Si: silicon with 2 Cu and 1 H added, and 1 Si removed, in charge state +1, structure 48c543
functional: PBEsol
energy from the start: -1.11 eV